DFT results

formula  case  theory  remark  result
the reaction Rh(cod)(Cp)* + O* → Rh(cyclo[CH2CH2CHCHCH2CHCHCH])(Cp)* + OH* on Rh(111)  cod: 1,5-cyclooctadiene  RPBE//rev-vdW-DF2  this method puts whole depositions too far uphill; a bond is so stretched that an adsorbate may be little more than its pieces  reaction energy relative to isolated adsorbed species, without coadsorbate interactions 0.03 eV
the reaction Al(C2H5)(acac)* → Al(acac)* + C2H5* on Al-terminated RuAl(100)  acac: acetylacetonate  r2SCAN+rVV10//rev-vdW-DF2  this method puts whole depositions too far uphill  reaction energy relative to isolated adsorbed species, without coadsorbate interactions 1.14 eV
amorphous HfO2 with 6.7 OH per nm²  reaction Hf(MeCp)2Me(OMe) → Hf(MeCp)2(OMe)* + Me* (Hf(MeCp)2Me(OMe) = methoxo(methyl)bis(methylcyclopentadienyl)hafnium), 1.19 nm² cell  r2SCAN+rVV10  not checked against measurements; one patch of a glass that a learned potential made; other bonds change too  ΔE, separated reactants → adsorbed products -0.99 eV
the reaction Rh(CH3C(O)CHC(CH2)O)(CO)2* → Rh(CO)2* + CH3C(O)CHC(CH2)O* on Si-terminated MnP-type RhSi(011) (axes b < a < c)  -  rev-vdW-DF2  this method puts whole depositions too far uphill  reaction energy relative to isolated adsorbed species, without coadsorbate interactions -1.02 eV
the reaction Ir(cyclo[CCH2CH2CHCHCH2CH2CH])(Cp)* → Ir(Cp)* + cyclo[CCH2CH2CHCHCH2CH2CH]* on Ir(211)  -  r2SCAN+rVV10//rev-vdW-DF2  this method puts whole depositions too far uphill  reaction energy relative to isolated adsorbed species, without coadsorbate interactions -0.90 eV
the reaction cyclo[CH2CH2CH2CHCH]* → cyclo[CH2CH2CHCHCH]* + H* on Ru/Si-terminated CsCl-type RuSi(110)  -  r2SCAN+rVV10//rev-vdW-DF2  not checked against measurements  reaction energy relative to isolated adsorbed species, without coadsorbate interactions 0.46 eV
β-Si3N4(0001) surface with 6.0 NH2 and 6.0 NH groups per nm²  etch step (*N)2(*NH)SiF + COF2(g) → (*N)2SiF2 + *NH(COF) (COF2 breaking the Si-N back bond (to *NH)), surface area of 1.50 nm² per cell  ωB97M-V//r2SCAN+rVV10  not checked against measurements; other bonds change too  reaction energy relative to the separated reactants, at the most favorable site found 0.74 eV
clean TiN (100) facet  reaction [C6H6N]* + Ru(dmbd)(CO)3 → [C6H6N]Ru(dmbd)(CO)2* + CO (Ru(dmbd)(CO)3 = tricarbonyl(2,3-dimethylbutadiene)ruthenium) at a full inhibitor layer of aniline (bound by aniline → C6H6N* + ½ H2; 4.5 per nm²), less one molecule per cell,, A = 1.78 nm² per cell  r2SCAN+rVV10  not checked against measurements  ΔE, separated reactants → adsorbed products 0.75 eV; E(separated products) − E(separated reactants) 0.89 eV
dissociation of adsorbed SiH2CH3 into adsorbed SiHCH3 and an adsorbed H atom on Si-terminated PtSi(011) (axes b < a < c)  -  rev-vdW-DF2  not checked against measurements  reaction energy relative to isolated adsorbed species, without coadsorbate interactions -0.24 eV
reaction Mo((CH3)3CN)2* → Mo(CH3C(CH2)(CH3)N)((CH3)3CN)* + H* on Si-terminated tetragonal MoSi2(112)  -  r2SCAN+rVV10//rev-vdW-DF2  this method puts whole depositions too far uphill  reaction energy relative to isolated adsorbed species, without coadsorbate interactions -0.45 eV
dehydrated a-SiO2 (1.4 free OH nm⁻², strained and exposed Si)  reaction O-H* + SnCl4 → O-SnCl3* + HCl, A = 1.45 nm² per cell  ωB97M-V//r2SCAN+rVV10  not checked against measurements; one patch of a glass that a learned potential made; the slab has a lower form  ΔE, separated reactants → adsorbed products -0.16 eV; E(separated products) − E(separated reactants) 0.12 eV; reaction energy for desorption of the gaseous product 0.28 eV
otherwise clean Si(001)-2×1  reaction Cl* + H* → HCl(g) (recombinative desorption) at neighbouring atoms of two dimers in one row (Si-Cl and Si-H), 2.36 nm² cell  rev-vdW-DF2//r2SCAN+rVV10  not checked against measurements  reaction energy including product desorption 2.35 eV
*SiH2N(CH3)2 decomposition to *N(CH3)2 + *SiH2 over the Si-terminated (021) facet of ZrSi2 (lattice constants c < a < b)  -  rev-vdW-DF2  not checked against measurements  reaction energy relative to isolated adsorbed species, without coadsorbate interactions -0.66 eV
the reaction SiH3SiH* → SiH3* + SiH* on Si-terminated tetragonal WSi2(112)  -  RPBE//rev-vdW-DF2  not checked against measurements  reaction energy relative to isolated adsorbed species, without coadsorbate interactions -0.33 eV
elementary step NH3* + F* → NH2* + HF* on Co(0001)  -  r2SCAN+rVV10//rev-vdW-DF2  not checked against measurements  reaction energy relative to isolated adsorbed species, without coadsorbate interactions 1.14 eV
hydrogenated amorphous silicon carbide (SiC:H) with 42% H (modelled as Si40C44H60)  reaction Si-Si + H2 → Si-H + H-Si of one molecule with one Si-Si bond, at one 2.4 Å bond picked for a low transition state, with the attacked Si bonded to 3 C and 1 Si, and the leaving Si to 3 C and 1 Si at angles of 96°, 101° and 118° to the bond  r2SCAN on r2SCAN+rVV10 geometries  the same calculation in r2SCAN+rVV10 missed its lab check on reaction energies; the glass is a bond-switching model  ΔE_rxn (vs. free molecule + empty glass, negative = favourable) 0.39 eV
the reaction Al(CH3CH(CH2)CH3)(hfac)* → Al(hfac)* + CH3CH(CH2)CH3* on Al-terminated θ-CuAl2(001)  hfac: hexafluoroacetylacetonate  rev-vdW-DF2  this method puts whole depositions too far uphill  reaction energy relative to isolated adsorbed species, without coadsorbate interactions 0.94 eV
OH-containing amorphous SiO2 (OH/Si molar ratio 1/6, cell composition Si36O75H6)  reaction Si-OH + H2O → Si-OH + H2O of one molecule with one Si-OH bond, attack on the Si of one SiO4 unit, at a 1.62 Å bond selected for a low-lying product, leaving O attached to 1 H and 1 Si at an angle of 116°  r2SCAN on r2SCAN+rVV10 geometries  the same calculation in r2SCAN+rVV10 missed its lab check on reaction energies; the glass is a bond-switching model; an exchange, so it measures only a rearrangement of the glass  E(reacted glass) + E(gas-phase by-product) − E(pristine glass) − E(gas-phase reactant) -0.06 eV
non-crystalline SiCN hydrogenated to 39 at.% H (cell formula Si36N22C28H54)  reaction Si-H + H2O → Si-OH + H2 of one molecule with one Si-H bond, one typical 1.49 Å Si–H bond, bonded neighbours: 1 H and 3 C for the target Si, 1 Si for the outgoing H  r2SCAN+rVV10  this method missed its lab check on reaction energies; the glass is a bond-switching model  E(reacted glass) + E(gas-phase by-product) − E(pristine glass) − E(gas-phase reactant) -1.05 eV
Al(CH2CHCH2)(N(CH3)2)(ads) → Al(CH2CHCH2)(ads) + N(CH3)2(ads) on CoAl(110) (Al/Co-terminated)  -  RPBE//rev-vdW-DF2  this method puts whole depositions too far uphill  reaction energy relative to isolated adsorbed species, without coadsorbate interactions 0.41 eV
decomposition of adsorbed acetylacetonate to CH3C(O)CHC(CH2)O* and H* over Ru(10-11)  acac: acetylacetonate  RPBE//rev-vdW-DF2  not checked against measurements  reaction energy relative to isolated adsorbed species, without coadsorbate interactions -0.52 eV
loss of Cl from Al(CH3CH(CH2)CH3)2Cl* to form Al(CH3CH(CH2)CH3)2* + Cl* on the IrAl(110) facet with a mixed aluminum–iridium top layer  -  RPBE//rev-vdW-DF2  this method puts whole depositions too far uphill; an adsorbate has partly split  reaction energy relative to isolated adsorbed species, without coadsorbate interactions 0.03 eV
AlH3 + NiCl2 → AlH3Cl + NiCl reaction with all species adsorbed on Al/Ni-terminated NiAl(110)  -  r2SCAN+rVV10//rev-vdW-DF2  this method puts whole depositions too far uphill  reaction energy relative to isolated adsorbed species, without coadsorbate interactions -0.52 eV
(110) surface of niobium carrying 3.3 Cl per nm² on the terrace  etch step *NbCl + *Cl → NbCl2(g) (the Nb is an adatom, and takes Cl from the terrace), surface area of 1.23 nm² per cell  r2SCAN+rVV10  not checked against measurements  energy change of the surface reaction up to the adsorbed products, without desorption 0.28 eV; ΔE_reaction (product adsorbed, most stable form found) 0.11 eV